First-principles data

r2SCAN+rVV10 run on (100) silicon with a 2×1 dimer reconstruction and every dimer atom singly H-terminated, etch step (*Si)2(*SiH)SiF + HF(g) → (*Si)2SiF2 + *SiH2 (HF breaking the Si-Si dimer bond; doped with P; P in place of a subsurface Si, two bonds from the site), lateral cell size: 1.18 nm² (remark: a state is metallic, and so sensitive to the k-mesh; for very heavy doping, and the dopant's effect is uncertain by about 0.1 eV) finished: newly formed Si–F bond distance in the product state = 1.60 Å, newly formed Si–H bond distance in the product state = 1.48 Å
r2SCAN+rVV10 run on amorphous SiO2 with 4.1 OH per nm², etch step (*O)3Si(OH) + HF(g) + H2O(g) → (*O)3SiF + H2O(g) + H2O(g) (HF replacing OH, with H2O as the proton's relay), at a site where one Si atom starts bonded to O at 1.59, O at 1.61, O at 1.64, O at 1.65 Å, 1.45 nm² cell (remark: one patch of a glass that a learned potential made; one site of one small amorphous model; the surface is metastable, as it has a lower form) finished: d(Si–F) of the new bond in the product = 1.58 Å